At the GGA-PBE level, NbTi3Si8 [Pmm2, No. 25] (remark: doubtful: it includes the strain energy of another functional's geometry) shows an E_f of -0.52 eV/atom.